Computed values

triclinic KV(CO₃)₂ (space group P1̄) / r2SCAN+U / distance between the nearest carbon and oxygen atoms 1.27 angstrom / distance between the nearest vanadium and oxygen atoms 1.97 angstrom / distance between the nearest potassium and oxygen atoms 2.72 angstrom